DFT results

Task: estimate the rev-vdW-DF2 result for a single In adatom on bare TiN(111), ending in Ti.
Answer: nearest-neighbour distance to Ti at the preferred adsorption site 2.86 Å, adatom height at the lowest-energy site, relative to the outermost atom of the clean surface 2.28 Å, net Bader charge at the lowest-energy adsorption site -0.41 e and abs(μ_spin) on the adatom (Hirshfeld, lowest site) 0.05 μ_B

Task: estimate the r²SCAN result for Hf_Si-K_i in quartz (SiO2) [P3_221] (q = +1).
Answer: Bader atomic charge at a single O site (distance to defect centre: 3.2 Å) -1.43 e, Si Bader charge (mean of 2 atoms, 3.7 Å from defect centre) 3.23 e, Bader atomic charge at a single O site (distance to defect centre: 3.7 Å) -1.43 e, Bader atomic charge at a single O site (distance to defect centre: 4.2 Å) -1.62 e, Bader atomic charge at a single Si site (distance to defect centre: 4.3 Å) 3.23 e and Bader atomic charge at a single O site (distance to defect centre: 4.4 Å) -1.62 e